{"formula": "orthorhombic Cd2SeTe", "sg": "Pmc2_1, no. 26", "case": "S at the Se position (S_Se), 1 out of 8", "xc": "HSE06", "energy of substitution [eV]": 0.0}
{"formula": "orthorhombic Cs2K4IBr5", "sg": "Cmmm, no. 65", "xc": "PET-OMat-S (machine-learned potential)", "average volume per atom [Å³ per atom]": 45}
{"formula": "monoclinic Pt2Cu3Al4", "sg": "P2/m, no. 10", "case": "neutral B interstitial defect (B_i), 36-atom host supercell, chemical potentials taken from the elemental phases", "xc": "MACE-MPA-0 (machine-learned potential)", "defect formation energy [eV]": 0.8}
{"formula": "V15Pt", "sg": "Pm-3m", "case": "neutral V vacancy (site 1 of 4), 32-atom cell", "xc": "r2SCAN", "electronic DOS in a window of about ±0.4 eV centered on the Fermi energy [states/eV per atom]": 1.190}
{"formula": "Hg2SeTe", "sg": "Pmn21", "case": "(110) surface, 8.0 Å film", "xc": "mBEEF", "conduction band minimum below the vacuum level [eV]": 4.5}
{"formula": "hexagonal ScAgZn4", "sg": "P6_3mc, no. 186", "xc": "PET-OMat-S (machine-learned potential)", "average volume per atom [Å³ per atom]": 16}
{"formula": "tetragonal CrPt6Ga", "sg": "P4/mmm, no. 123", "case": "neutral Pt vacancy (V_Pt) (next to 4 Cr and 8 Pt), 32-atom host supercell, chemical potentials taken from the elemental phases", "xc": "r2SCAN", "defect formation energy [eV]": 1.6}
{"formula": "Ag4Pd2InSb", "sg": "Immm", "xc": "r2SCAN", "E_f [eV per atom]": -0.1}
{"formula": "monoclinic RhTeCl", "sg": "C2/m, no. 12", "case": "2D sheet, 2L", "xc": "TASK", "conduction band minimum below the vacuum level [eV]": 4.0}
{"formula": "Ga8P6AsSb", "sg": "Amm2", "xc": "PBEsol", "theoretical maximum bandgap in the neighbourhood of the Fermi energy [eV]": 0.696, "theoretical energy separation between the highest filled and lowest empty states [eV]": 0.696}
{"formula": "orthorhombic Cu2Ag3Al4", "sg": "Fmm2, no. 42", "xc": "EAM (force field)", "average volume per atom [Å³ per atom]": 16}
{"formula": "trigonal InAl2NAs2 (11-20) surface", "sg": "P3m1, no. 156", "case": "3.9 Å thick layer", "xc": "HSE06", "theoretical band gap [eV]": 2.4}